{"formula": "an SnS-type monolayer of Pb2SeTe (Pb and Se above, Pb and Te below)", "case": "uniform polarization reversal at fixed lattice, s is the path length over all atoms", "xc": "r²SCAN+rVV10", "remark": "not checked against measurements", "metal-atom polar displacement along the armchair axis (s = 0.06 Å) [Å]": 0.15, "metal-atom polar displacement along the armchair axis (s = 0.12 Å) [Å]": 0.12, "metal-atom polar displacement along the armchair axis (s = 0.19 Å) [Å]": 0.08, "metal-atom polar displacement along the armchair axis (s = 0.25 Å) [Å]": 0.04, "metal-atom polar displacement along the armchair axis (s = 0.32 Å) [Å]": -0.02, "metal-atom polar displacement along the armchair axis (s = 0.39 Å) [Å]": -0.07}